Relaxed structures from a DFT study of these cases:
- bis(acetylacetonato)dioxomolybdenum adsorbed on a full inhibitor layer of butanethiol (bound by BuSH → C4H9S* + ½ H2; 6.1 per nm²) on bare W(110)
- the reaction MoO2(acac)2 → MoO(acac)2* + O* (MoO2(acac)2 = bis(acetylacetonato)dioxomolybdenum) at a full inhibitor layer of butanethiol (bound by BuSH → C4H9S* + ½ H2; 6.1 per nm²) on bare W(110)
- the reaction MoO2(acac)2 → C10H13MoO6* + H* (by C-H scission; MoO2(acac)2 = bis(acetylacetonato)dioxomolybdenum) at a full inhibitor layer of butanethiol (bound by BuSH → C4H9S* + ½ H2; 6.1 per nm²) on bare W(110)
- the reaction [C4H9S]* + MoO2(acac)2 → acac* + [C4H9S]MoO2(acac) (MoO2(acac)2 = bis(acetylacetonato)dioxomolybdenum) at a full inhibitor layer of butanethiol (bound by BuSH → C4H9S* + ½ H2; 6.1 per nm²) on bare W(110)
- bis(acetylacetonato)dioxomolybdenum adsorbed on a full inhibitor layer of butanethiol (bound by BuSH → C4H9S* + ½ H2; 6.1 per nm²), less one molecule per cell, on bare W(110)
- the reaction MoO2(acac)2 → C10H13MoO6* + H* (by C-H scission; MoO2(acac)2 = bis(acetylacetonato)dioxomolybdenum) at a full inhibitor layer of butanethiol (bound by BuSH → C4H9S* + ½ H2; 6.1 per nm²), less one molecule per cell, on bare W(110)
- the reaction MoO2(acac)2 → MoO(acac)2* + O* (MoO2(acac)2 = bis(acetylacetonato)dioxomolybdenum) at a full inhibitor layer of butanethiol (bound by BuSH → C4H9S* + ½ H2; 6.1 per nm²), less one molecule per cell, on bare W(110)
- the reaction [C4H9S]* + MoO2(acac)2 → acac* + [C4H9S]MoO2(acac) (MoO2(acac)2 = bis(acetylacetonato)dioxomolybdenum) at a full inhibitor layer of butanethiol (bound by BuSH → C4H9S* + ½ H2; 6.1 per nm²), less one molecule per cell, on bare W(110)

They can include metastable forms and reference structures, such as a clean host or a free molecule. Learned potentials proposed many of the starting structures, and made any amorphous part.

A slab (C46H95MoO6S9W84), relaxed in r2SCAN+rVV10 with the first 42 atoms held:
241
Lattice="12.9382 0 0 -5.9863 11.47 0 0 0 35" pbc="T T F"
W 3.862 0.273 6
W 11.586 0.819 6
W 6.373 1.365 6
W 1.159 1.912 6
W 8.883 2.458 6
W 3.669 3.004 6
W -1.545 3.55 6
W 6.179 4.096 6
W 0.965 4.643 6
W 8.69 5.189 6
W 3.476 5.735 6
W -1.738 6.281 6
W 5.986 6.827 6
W 0.772 7.374 6
W 8.497 7.92 6
W 3.283 8.466 6
W -1.931 9.012 6
W 5.793 9.558 6
W 0.579 10.104 6
W -4.635 10.651 6
W 3.09 11.197 6
W 0 0 8.235
W 7.724 0.546 8.235
W 2.51 1.092 8.235
W 10.235 1.639 8.235
W 5.021 2.185 8.235
W -0.193 2.731 8.235
W 7.531 3.277 8.235
W 2.317 3.823 8.235
W 10.042 4.37 8.235
W 4.828 4.916 8.235
W -0.386 5.462 8.235
W 7.338 6.008 8.235
W 2.124 6.554 8.235
W -3.09 7.101 8.235
W 4.635 7.647 8.235
W -0.579 8.193 8.235
W 7.145 8.739 8.235
W 1.931 9.285 8.235
W -3.283 9.832 8.235
W 4.441 10.378 8.235
W -0.772 10.924 8.235
W 3.857 0.275 10.448
W 8.878 2.466 10.448
W 3.684 2.996 10.444
W -4.624 10.651 10.445
W 11.588 0.82 10.484
W 6.383 1.353 10.452
W 1.163 1.914 10.498
W -1.543 3.557 10.502
W 6.17 4.102 10.456
W 0.971 4.639 10.492
W 8.692 5.185 10.457
W 3.47 5.738 10.507
W -1.75 6.288 10.452
W 5.988 6.829 10.477
W 0.752 7.36 10.485
W 8.489 7.92 10.454
W 3.276 8.448 10.472
W -1.925 9.011 10.452
W 5.792 9.562 10.496
W 0.578 10.097 10.464
W 3.104 11.205 10.491
W 7.713 0.548 12.618
W 2.519 1.096 12.623
W 5.021 2.165 12.636
W -0.201 2.712 12.618
W 7.522 3.266 12.627
W 10.037 4.367 12.628
W 4.853 4.897 12.626
W -3.1 7.097 12.622
W -0.592 8.205 12.635
W 7.159 8.743 12.611
W -3.277 9.821 12.63
W 4.392 10.292 12.631
W -0.79 10.926 12.64
W 2.357 3.779 12.747
W 7.339 5.993 12.657
W 2.116 6.606 12.678
W 1.888 9.288 12.663
W 10.195 1.64 12.765
W -0.433 5.481 12.778
W 4.638 7.61 12.804
W -5.957 11.432 12.759
S 11.253 0.25 14.432
S 0.679 4.126 14.45
S 9.044 3.057 14.515
S 4.234 3.434 14.546
S -1.563 6.882 14.514
S 6.569 7.357 14.525
S 0.788 10.62 14.477
S -4.146 11.097 14.514
S 3.324 6.817 14.762
H 6.928 1.217 15.724
H 2.489 8.928 15.663
H 3.667 0.586 15.756
H 6.183 4.073 15.791
H 9.038 5.093 15.798
H 8.43 8.168 15.82
H -1.423 8.888 15.836
C 7.266 0.201 15.951
H 8.36 0.188 15.967
C 2.601 0.507 15.986
H 2.177 1.515 15.994
C 5.119 4.134 16.041
C 9.504 4.122 15.989
H 10.59 4.248 15.955
C -1.033 7.88 16.008
H 0.06 7.921 15.978
C 3.227 8.195 15.996
C 7.352 8.166 16.01
H 4.21 8.676 15.955
H 7.001 9.202 16.007
C 11.684 0.888 16.124
H -0.169 0.989 16.096
H 4.824 5.184 16.088
H 11.242 1.885 16.151
C 1.081 4.685 16.184
H 2.172 4.703 16.211
H 0.721 5.714 16.217
H 0.847 2.808 17.211
H 7.938 3.363 17.245
H -0.595 3.806 17.214
H 7.337 6.396 17.226
H -2.664 7.19 17.218
H -3.189 10.224 17.209
H 5.664 10.493 17.194
C 0.675 11.118 17.225
H -0.42 11.177 17.168
H 4.148 11.369 17.239
C 11.22 0.027 17.276
H 5.156 2.36 17.256
C 4.747 3.377 17.301
C 9.027 3.479 17.278
C 0.497 3.843 17.295
C -1.57 7.251 17.278
H 5.873 7.349 17.339
C 6.966 7.427 17.276
H 0.915 10.051 17.311
H -4.743 11.015 17.347
C -3.667 11.21 17.264
H 9.432 2.463 17.359
H 3.658 3.26 17.355
H -1.217 6.216 17.356
C 2.939 7.66 17.389
H 1.88 7.389 17.479
H 3.497 6.73 17.559
H 2.813 9.621 18.265
H 3.872 0.668 18.436
H 6.868 1.437 18.407
H 8.988 5.288 18.442
H 4.383 8.872 18.403
C 7.157 0.383 18.467
H 8.254 0.379 18.471
C 2.795 0.483 18.509
H 2.331 1.476 18.534
H 6.303 4.295 18.478
C 9.428 4.287 18.509
H 10.513 4.442 18.497
C -1.163 8.021 18.53
C 7.499 8.115 18.528
H 8.59 8.197 18.461
C 3.308 8.667 18.473
H -1.53 9.052 18.455
C 11.632 0.671 18.598
H -0.217 0.788 18.611
H 11.229 1.689 18.636
C 5.23 4.086 18.567
H 4.74 5.064 18.638
H -0.07 8.096 18.569
H 7.13 9.147 18.552
C 0.903 4.414 18.654
H 1.994 4.435 18.738
H 0.59 5.464 18.713
H 5.452 2.32 19.814
H 0.668 2.606 19.834
C 4.952 3.291 19.835
H -0.771 3.626 19.798
C 0.323 3.643 19.831
C 9.02 3.625 19.818
H 7.465 6.367 19.82
H -2.764 7.265 19.792
C -1.676 7.374 19.81
C 7.104 7.399 19.812
H -3.03 10.225 19.817
H 0.987 10.198 19.848
H 5.622 10.36 19.844
C -3.503 11.212 19.802
H -0.437 11.238 19.794
C 0.656 11.236 19.76
C 5.199 11.368 19.832
H 9.476 2.635 19.916
H 7.937 3.493 19.879
H -1.247 6.377 19.949
H 6.018 7.362 19.93
C 2.966 8.187 19.873
H -4.58 11.057 19.918
H 4.111 11.265 19.864
H 3.88 3.118 19.96
H 1.904 7.944 19.967
H 3.507 7.275 20.129
H 7.001 0.31 20.637
H 3.195 8.94 20.631
H 2.836 0.299 20.672
H 11.502 0.406 20.746
H 5.286 3.826 20.726
H 9.332 4.223 20.678
H 7.52 7.903 20.688
H -1.415 7.968 20.687
H 0.635 4.095 20.77
O 2.839 5.228 21.119
H 0.268 9.274 22.002
H 5.337 8.976 22.053
H -1.265 3.329 22.691
O 1.649 7.176 22.681
Mo 2.863 5.326 22.822
O 4.347 6.712 22.845
C 0.439 7.382 22.963
H 6.564 8.132 22.979
C -0.012 8.814 22.951
C 5.615 8.666 23.063
H -1.082 8.924 23.115
O 1.04 4.532 23.158
C -0.146 5.013 23.325
C -0.477 6.357 23.277
O 3.736 3.977 23.366
H -1.507 6.628 23.463
C -1.19 3.971 23.573
C 4.573 7.734 23.595
H 0.529 9.356 23.732
H 5.746 9.541 23.695
H -2.164 4.407 23.782
H -0.88 3.336 24.405
C 3.949 7.987 24.807
O 2.63 6.036 24.883
H 4.232 8.882 25.342
C 3.029 7.11 25.412
H 1.393 7.54 26.692
C 2.477 7.427 26.77
H 2.905 8.331 27.198
H 2.659 6.582 27.437

A slab (C46H95MoO6S9W84), relaxed in r2SCAN+rVV10 with the first 42 atoms held:
241
Lattice="12.9382 0 0 -5.9863 11.47 0 0 0 35" pbc="T T F"
W 3.862 0.273 6
W 11.586 0.819 6
W 6.373 1.365 6
W 1.159 1.912 6
W 8.883 2.458 6
W 3.669 3.004 6
W -1.545 3.55 6
W 6.179 4.096 6
W 0.965 4.643 6
W 8.69 5.189 6
W 3.476 5.735 6
W -1.738 6.281 6
W 5.986 6.827 6
W 0.772 7.374 6
W 8.497 7.92 6
W 3.283 8.466 6
W -1.931 9.012 6
W 5.793 9.558 6
W 0.579 10.104 6
W -4.635 10.651 6
W 3.09 11.197 6
W 0 0 8.235
W 7.724 0.546 8.235
W 2.51 1.092 8.235
W 10.235 1.639 8.235
W 5.021 2.185 8.235
W -0.193 2.731 8.235
W 7.531 3.277 8.235
W 2.317 3.823 8.235
W 10.042 4.37 8.235
W 4.828 4.916 8.235
W -0.386 5.462 8.235
W 7.338 6.008 8.235
W 2.124 6.554 8.235
W -3.09 7.101 8.235
W 4.635 7.647 8.235
W -0.579 8.193 8.235
W 7.145 8.739 8.235
W 1.931 9.285 8.235
W -3.283 9.832 8.235
W 4.441 10.378 8.235
W -0.772 10.924 8.235
W 3.685 3.001 10.44
W 3.857 0.27 10.451
W 11.584 0.807 10.473
W 6.38 1.355 10.452
W 1.157 1.915 10.489
W 8.885 2.452 10.465
W -1.53 3.561 10.491
W 6.172 4.099 10.453
W 0.976 4.642 10.489
W 8.693 5.178 10.456
W 3.473 5.74 10.495
W -1.746 6.288 10.453
W 5.99 6.828 10.471
W 0.754 7.365 10.481
W 8.485 7.922 10.461
W 3.285 8.452 10.475
W -1.931 9.011 10.46
W 5.789 9.566 10.495
W 0.575 10.098 10.468
W -4.636 10.656 10.48
W 3.085 11.193 10.464
W 7.716 0.553 12.627
W 2.529 1.105 12.61
W 5.022 2.17 12.64
W -0.233 2.65 12.642
W 7.522 3.267 12.638
W 10.031 4.364 12.623
W 4.848 4.907 12.63
W -3.092 7.088 12.622
W -0.588 8.194 12.644
W 7.156 8.718 12.626
W -0.778 10.922 12.639
W 10.204 1.639 12.662
W 2.351 3.787 12.707
W 7.334 5.991 12.663
W 2.128 6.608 12.681
W 4.622 7.619 12.747
W 1.905 9.296 12.652
W -3.283 9.821 12.66
W 4.418 10.379 12.665
W -0.416 5.472 12.763
W 6.959 11.444 12.793
S 0.675 4.067 14.412
S 9.089 2.96 14.484
S -1.548 6.846 14.513
S 0.822 10.598 14.475
S -4.022 11.201 14.533
S 4.281 3.457 14.563
S 6.687 7.309 14.593
S 3.378 6.779 14.745
S 5.676 10.541 14.723
H 10.792 1.132 15.724
H 6.308 4.022 15.734
H 2.509 8.834 15.738
H 3.869 0.503 15.786
H 7.038 1.159 15.772
H 9.058 5.003 15.764
H 8.749 7.678 15.8
H 10.627 4.176 15.908
H 0.112 7.895 15.93
H -1.399 8.83 15.87
C 7.357 0.13 15.964
H 8.45 0.087 15.955
C 11.544 0.396 16.016
C 2.797 0.52 16.005
H -0.419 0.89 16.015
H 2.468 1.562 16.011
C 9.543 4.04 15.952
C 5.256 4.117 16.02
C -0.977 7.829 16.005
C 7.711 7.952 16.008
C 3.255 8.097 16.042
H 4.234 8.585 16.036
H 7.618 9.039 15.977
H 5 5.177 16.077
C 1.079 4.538 16.161
H 2.171 4.552 16.184
H 0.725 5.566 16.241
H 0.856 2.622 17.118
H -0.596 3.602 17.145
H 5.295 2.351 17.25
H 8.004 3.255 17.226
C 9.091 3.395 17.248
C 0.495 3.65 17.236
H -3.16 10.237 17.248
C 0.777 11.033 17.238
H -0.317 11.106 17.199
H 9.521 2.39 17.325
C 4.902 3.374 17.294
H 7.352 6.298 17.339
H -2.532 7.045 17.257
C -1.444 7.167 17.287
C 7.176 7.38 17.307
H 6.085 7.504 17.334
H 1.005 9.963 17.302
H -4.65 11.153 17.335
C 5.267 11.197 17.349
C -3.559 11.259 17.281
H 3.812 3.273 17.372
H -1.034 6.153 17.354
C 2.964 7.477 17.401
H 5.844 10.265 17.413
H 4.216 10.892 17.387
H 3.55 6.556 17.52
H 1.913 7.169 17.462
H 7.024 1.335 18.432
H 6.489 4.281 18.439
H 10.566 4.401 18.446
H 9.019 5.208 18.405
H 2.756 9.365 18.416
H 8.381 0.239 18.483
C 7.285 0.273 18.484
C 2.924 0.509 18.531
H 4.011 0.633 18.475
C 11.599 0.595 18.549
H -0.273 0.842 18.505
H 2.515 1.526 18.546
H 11.075 1.554 18.483
C 5.416 4.085 18.546
C 9.486 4.219 18.471
H -4.064 7.993 18.485
C -1.048 7.962 18.527
H 0.039 8.107 18.532
C 7.781 8.053 18.533
H 4.357 8.677 18.506
H -1.483 8.967 18.464
H 7.546 9.123 18.502
C 0.89 4.193 18.611
H 4.939 5.07 18.616
C 3.292 8.42 18.555
H 1.98 4.2 18.71
H 0.591 5.247 18.675
H -0.807 3.374 19.697
H 5.65 2.328 19.805
H 0.661 2.401 19.82
C 5.151 3.3 19.824
C 0.283 3.425 19.776
C 9.109 3.555 19.79
H -2.555 7.112 19.845
C -1.476 7.288 19.824
C 7.284 7.457 19.841
H -3.015 10.251 19.846
C 0.768 11.135 19.776
H -0.324 11.174 19.814
C -3.436 11.261 19.821
H 9.589 2.578 19.891
H 8.03 3.399 19.864
H 7.541 6.396 19.921
H 6.195 7.53 19.919
C 2.969 7.83 19.919
H 1.064 10.086 19.86
H -4.522 11.164 19.915
C 5.297 11.393 19.879
H 4.082 3.129 19.965
H -0.983 6.321 19.953
H 1.912 7.555 20
H 5.826 10.439 19.969
H 4.228 11.181 19.972
H 3.534 6.916 20.109
H 9.417 4.168 20.641
H 7.134 0.194 20.653
H 2.914 0.333 20.696
H 11.578 0.549 20.724
H 5.5 3.842 20.705
H 0.544 3.907 20.716
H -1.222 7.903 20.689
H 7.718 7.973 20.701
H 3.189 8.534 20.727
O 2.725 4.874 21.159
H 0.689 8.982 22.085
H 5.602 8.301 22.367
H -1.376 3.166 22.474
Mo 2.835 4.787 22.858
O 4.47 5.987 22.929
O 1.847 6.779 22.939
H 6.791 7.135 22.913
C 0.629 7.08 23.031
C 0.301 8.545 23.009
H -0.766 8.744 23.086
O 3.56 3.295 23.213
O 0.947 4.179 23.191
C -0.205 4.763 23.226
C -0.408 6.13 23.157
H -1.426 6.489 23.21
C 5.961 7.76 23.247
C -1.356 3.818 23.351
H 10.63 4.337 23.434
C 4.858 6.891 23.761
H 0.823 9.037 23.832
H 6.309 8.469 23.993
H -1.207 3.177 24.222
O 2.777 5.316 24.976
C 4.336 7.08 25.031
C 3.338 6.264 25.593
H 4.755 7.871 25.636
C 2.897 6.488 27.009
H 1.827 6.706 27.015
H 3.437 7.298 27.493
H 3.035 5.565 27.575

A slab (C36H81S9W84), relaxed in r2SCAN+rVV10 with the first 42 atoms held:
210
Lattice="12.9382 0 0 -5.9863 11.47 0 0 0 27.5" pbc="T T F"
W 3.862 0.273 6
W 11.586 0.819 6
W 6.373 1.365 6
W 1.159 1.912 6
W 8.883 2.458 6
W 3.669 3.004 6
W -1.545 3.55 6
W 6.179 4.096 6
W 0.965 4.643 6
W 8.69 5.189 6
W 3.476 5.735 6
W -1.738 6.281 6
W 5.986 6.827 6
W 0.772 7.374 6
W 8.497 7.92 6
W 3.283 8.466 6
W -1.931 9.012 6
W 5.793 9.558 6
W 0.579 10.104 6
W -4.635 10.651 6
W 3.09 11.197 6
W 0 0 8.235
W 7.724 0.546 8.235
W 2.51 1.092 8.235
W 10.235 1.639 8.235
W 5.021 2.185 8.235
W -0.193 2.731 8.235
W 7.531 3.277 8.235
W 2.317 3.823 8.235
W 10.042 4.37 8.235
W 4.828 4.916 8.235
W -0.386 5.462 8.235
W 7.338 6.008 8.235
W 2.124 6.554 8.235
W -3.09 7.101 8.235
W 4.635 7.647 8.235
W -0.579 8.193 8.235
W 7.145 8.739 8.235
W 1.931 9.285 8.235
W -3.283 9.832 8.235
W 4.441 10.378 8.235
W -0.772 10.924 8.235
W 3.686 3.001 10.439
W 3.857 0.269 10.453
W 11.585 0.806 10.473
W 6.379 1.356 10.452
W 1.157 1.913 10.485
W 8.884 2.452 10.465
W -1.531 3.56 10.491
W 6.172 4.1 10.455
W 0.976 4.642 10.488
W 8.694 5.179 10.458
W 3.473 5.739 10.491
W -1.746 6.288 10.454
W 5.991 6.828 10.469
W 0.753 7.365 10.482
W 8.485 7.922 10.463
W 3.284 8.454 10.474
W -1.931 9.011 10.46
W 5.79 9.568 10.492
W 0.575 10.098 10.47
W -4.637 10.654 10.482
W 3.084 11.193 10.464
W 7.716 0.553 12.627
W 2.527 1.107 12.609
W 5.02 2.172 12.642
W -0.236 2.65 12.638
W 7.523 3.268 12.638
W 10.03 4.364 12.624
W 4.845 4.91 12.632
W -3.09 7.089 12.624
W -0.589 8.193 12.645
W 7.151 8.716 12.638
W -0.777 10.922 12.642
W 10.202 1.638 12.662
W 2.341 3.788 12.691
W 7.333 5.995 12.667
W 2.127 6.607 12.68
W 4.62 7.626 12.723
W 1.903 9.296 12.653
W -3.282 9.821 12.662
W 4.421 10.379 12.668
W -0.413 5.472 12.765
W 6.958 11.443 12.785
S 0.681 4.063 14.415
S 9.098 2.951 14.483
S -1.55 6.839 14.519
S 0.828 10.599 14.481
S -4.01 11.201 14.538
S 4.303 3.458 14.575
S 6.727 7.308 14.621
S 3.409 6.779 14.728
S 5.687 10.531 14.726
H 10.804 1.124 15.72
H 6.374 3.954 15.715
H 2.564 8.841 15.737
H 3.916 0.47 15.761
H 7.029 1.157 15.785
H 9.131 4.985 15.784
H 8.821 7.655 15.802
H 10.677 4.109 15.909
H 0.114 7.911 15.918
H -1.407 8.828 15.873
C 7.366 0.133 15.971
H 8.46 0.109 15.95
C 11.562 0.394 16.013
C 2.848 0.506 15.994
H -0.403 0.894 15.999
H 2.538 1.554 16.007
C 9.589 4.005 15.958
C 5.328 4.112 15.996
H 5.131 5.186 16.025
C -0.974 7.831 16.005
C 7.786 7.93 16.02
C 3.291 8.084 16.041
H 7.696 9.018 15.996
C 1.102 4.57 16.149
H 2.193 4.624 16.142
H 4.281 8.549 16.061
H 0.713 5.585 16.226
H 0.966 2.658 17.133
H 8.032 3.247 17.225
C 9.123 3.357 17.247
H -0.506 3.606 17.219
H -3.121 10.224 17.239
C 0.808 11.022 17.248
H -0.288 11.052 17.206
H 9.524 2.339 17.309
H 5.279 2.388 17.285
H 3.836 3.373 17.349
C 4.93 3.428 17.289
C 0.586 3.678 17.256
H -1.013 6.15 17.349
H -2.509 7.047 17.284
C -1.42 7.166 17.294
C 7.257 7.354 17.322
H 6.163 7.453 17.336
H 1.077 9.962 17.32
H -4.597 11.159 17.338
C -3.506 11.251 17.274
H 7.456 6.275 17.357
H 1.901 7.161 17.411
C 2.963 7.432 17.376
H 5.879 10.279 17.425
H 4.25 10.908 17.415
C 5.302 11.211 17.357
H 3.513 6.485 17.457
H 6.993 1.344 18.425
H 9.108 5.154 18.433
C 7.285 0.29 18.492
H 8.381 0.289 18.499
C 2.998 0.493 18.519
H 4.088 0.59 18.459
C 11.651 0.621 18.547
H -0.219 0.858 18.493
H 2.613 1.519 18.529
H 11.133 1.583 18.474
C 9.539 4.148 18.485
C 5.452 4.155 18.526
H 6.541 4.249 18.466
H 10.625 4.293 18.47
H 5.069 5.183 18.519
H -4.015 8 18.532
C -0.998 7.952 18.532
H 0.089 8.094 18.516
H 4.379 8.543 18.547
H -1.427 8.96 18.484
H 7.572 9.103 18.524
H 2.787 9.258 18.515
C 1.031 4.249 18.605
H 2.127 4.297 18.625
C 7.828 8.039 18.558
C 3.311 8.299 18.581
H 0.694 5.289 18.676
H 0.9 2.441 19.807
H 8.047 3.347 19.849
H -0.564 3.419 19.825
C 0.528 3.468 19.811
C 5.06 3.465 19.826
C 9.131 3.476 19.79
C -1.406 7.272 19.833
H -2.983 10.235 19.836
H -0.317 11.165 19.819
C 0.776 11.157 19.79
C -3.377 11.255 19.811
H 5.46 2.449 19.872
H 9.581 2.483 19.88
H 3.972 3.389 19.918
H -0.951 6.282 19.921
H 7.593 6.37 19.929
H -2.489 7.137 19.888
C 7.317 7.426 19.855
H 6.226 7.481 19.908
C 2.978 7.616 19.901
H 1.097 10.117 19.897
H -4.464 11.186 19.908
C 5.35 11.431 19.882
H 3.513 6.666 19.995
H 1.909 7.395 19.974
H 5.873 10.474 19.976
H 4.28 11.225 19.977
H 7.124 0.24 20.659
H 2.991 0.313 20.687
H 11.633 0.59 20.724
H 0.853 3.936 20.743
H 5.43 4.011 20.697
H 9.444 4.064 20.656
H -1.099 7.859 20.702
H 7.72 7.94 20.731
H 3.25 8.238 20.757

A slab (C42H86MoO6S8W84), relaxed in r2SCAN+rVV10 with the first 42 atoms held:
227
Lattice="12.9382 0 0 -5.9863 11.47 0 0 0 32.5" pbc="T T F"
W 3.862 0.273 6
W 11.586 0.819 6
W 6.373 1.365 6
W 1.159 1.912 6
W 8.883 2.458 6
W 3.669 3.004 6
W -1.545 3.55 6
W 6.179 4.096 6
W 0.965 4.643 6
W 8.69 5.189 6
W 3.476 5.735 6
W -1.738 6.281 6
W 5.986 6.827 6
W 0.772 7.374 6
W 8.497 7.92 6
W 3.283 8.466 6
W -1.931 9.012 6
W 5.793 9.558 6
W 0.579 10.104 6
W -4.635 10.651 6
W 3.09 11.197 6
W 0 0 8.235
W 7.724 0.546 8.235
W 2.51 1.092 8.235
W 10.235 1.639 8.235
W 5.021 2.185 8.235
W -0.193 2.731 8.235
W 7.531 3.277 8.235
W 2.317 3.823 8.235
W 10.042 4.37 8.235
W 4.828 4.916 8.235
W -0.386 5.462 8.235
W 7.338 6.008 8.235
W 2.124 6.554 8.235
W -3.09 7.101 8.235
W 4.635 7.647 8.235
W -0.579 8.193 8.235
W 7.145 8.739 8.235
W 1.931 9.285 8.235
W -3.283 9.832 8.235
W 4.441 10.378 8.235
W -0.772 10.924 8.235
W 3.856 0.275 10.451
W 11.584 0.814 10.486
W 6.378 1.355 10.456
W 1.165 1.913 10.494
W 8.883 2.465 10.466
W 3.683 3.002 10.453
W -1.547 3.556 10.495
W 6.171 4.101 10.459
W 0.958 4.629 10.481
W 8.693 5.185 10.453
W 3.465 5.728 10.498
W -1.747 6.292 10.453
W 5.982 6.826 10.466
W 0.771 7.36 10.498
W 8.485 7.92 10.456
W 3.279 8.458 10.453
W -1.923 9.006 10.459
W 5.8 9.568 10.488
W 0.58 10.099 10.464
W -4.629 10.654 10.465
W 3.095 11.207 10.488
W 7.71 0.551 12.616
W 2.514 1.084 12.62
W 5.019 2.169 12.64
W -0.224 2.682 12.616
W 7.512 3.269 12.64
W 10.031 4.369 12.623
W 4.829 4.928 12.646
W 7.338 5.996 12.647
W 2.164 6.62 12.62
W -3.104 7.092 12.638
W -0.571 8.197 12.65
W 7.157 8.731 12.617
W -3.283 9.812 12.641
W 4.413 10.331 12.626
W -0.787 10.917 12.642
W 4.633 7.624 12.688
W 1.913 9.271 12.684
W 10.209 1.628 12.786
W 2.346 3.797 12.766
W -0.422 5.476 12.766
W 6.956 11.443 12.783
S 0.609 4.054 14.408
S 11.176 0.131 14.519
S 9.06 3.118 14.53
S 4.128 3.452 14.519
S -1.561 6.887 14.518
S 6.384 7.272 14.491
S 0.78 10.643 14.477
S -4.117 11.116 14.537
H 3.778 0.467 15.749
H 6.637 1.245 15.676
H 8.283 8.105 15.701
H 3.14 9.847 15.711
H 5.9 4.496 15.772
H 8.89 5.137 15.823
H -1.424 8.923 15.799
H 4.613 8.945 15.767
C 7.131 0.302 15.928
H 8.21 0.469 15.944
C 7.216 8.138 15.94
H 6.89 9.18 15.916
C 2.709 0.498 15.979
H 2.385 1.542 15.961
C 9.439 4.208 16.006
C 4.832 4.39 15.984
H 10.508 4.428 15.97
H 4.37 5.38 15.96
C -1.053 7.914 16.002
H 0.04 7.935 15.988
C 0.756 4.3 16.235
C 4.056 9.723 16.297
C 4.84 11.015 16.275
H 1.829 4.375 16.424
H 0.294 5.27 16.43
H 0.548 2.219 16.734
H 5.824 10.932 16.746
H 10.295 0.373 16.752
H -0.955 3.107 16.757
C 0.106 3.18 17.019
H 2.03 8.072 16.96
H 4.99 2.633 17.204
H 7.262 6.425 17.23
H 3.485 7.13 17.227
H -2.709 7.328 17.237
C 6.877 7.453 17.247
H -3.262 10.235 17.242
H -0.45 11.026 17.154
C 0.637 11.162 17.216
H 7.946 3.304 17.251
C 9.023 3.509 17.285
C 4.564 3.641 17.273
C -1.613 7.332 17.285
H 5.789 7.368 17.347
H 1.062 10.16 17.341
C -3.632 11.268 17.276
H 9.513 2.53 17.352
H 3.485 3.501 17.409
H -1.315 6.282 17.383
H -4.723 11.193 17.372
C 2.887 7.954 17.629
C 3.697 9.244 17.699
H 3.132 10.019 18.225
H 6.52 1.535 18.322
H 4.601 9.092 18.298
C 6.986 0.548 18.424
H 3.997 0.654 18.373
H 8.066 0.721 18.435
H 6.221 4.453 18.384
H 8.926 5.325 18.441
H 8.522 8.301 18.353
H -1.461 9.15 18.428
C 2.918 0.514 18.5
H 2.491 1.522 18.546
C 0.255 3.39 18.524
C 9.359 4.322 18.533
C 5.134 4.364 18.49
H 4.754 5.393 18.508
C -1.144 8.105 18.515
H -0.049 8.126 18.53
C 7.435 8.199 18.457
H 7.039 9.221 18.472
H 10.443 4.468 18.579
H 2.509 7.658 18.611
H 1.321 3.474 18.772
H -0.194 4.352 18.801
H 0.062 1.296 19.063
H 11.485 2.183 19.107
C -0.384 2.261 19.316
C 0.597 11.382 19.745
H 5.161 2.635 19.807
H 7.789 3.535 19.81
C 4.793 3.664 19.8
C 8.875 3.657 19.817
H 7.49 6.497 19.81
H -2.758 7.494 19.838
C -1.665 7.511 19.817
C 7.095 7.517 19.774
H -2.898 10.25 19.794
C -3.355 11.244 19.799
H -0.483 11.221 19.805
O 9.917 0.153 19.852
H 9.315 2.665 19.945
H -1.319 6.481 19.943
H 6.012 7.466 19.908
H 1.089 10.412 19.867
H 3.711 3.626 19.953
H -4.427 11.109 19.959
H 3.634 6.585 20.224
H -0.273 2.398 20.393
H 6.893 0.538 20.584
H 7.494 8.078 20.621
H 3.031 0.317 20.659
H 5.235 4.183 20.653
H 9.137 4.26 20.69
H -1.323 8.089 20.679
O 6.299 10.634 20.792
O 4.122 8.994 20.971
Mo 4.676 10.923 21.22
C 3.431 6.775 21.278
C 3.226 8.239 21.512
H 2.578 6.182 21.602
H 4.319 6.457 21.832
O 10.872 1.263 22.119
C 2.163 8.694 22.276
O 2.726 10.985 22.262
H 1.454 7.963 22.639
C 1.945 10.051 22.591
H 0.065 11.026 22.67
H -1.416 3.621 22.933
H 9.787 3.457 23.119
C 10.855 1.644 23.347
O 5.097 10.239 23.26
C 0.706 10.447 23.34
C 10.748 3.127 23.521
H 0.147 9.589 23.709
H 0.977 11.103 24.169
C 10.92 0.8 24.446
C 5.068 10.873 24.351
H 10.827 3.427 24.564
H 10.904 1.248 25.429
H 6.107 9.448 25.537
H 4.359 9.348 25.646
C 5.197 10.048 25.599
H 5.216 10.652 26.503
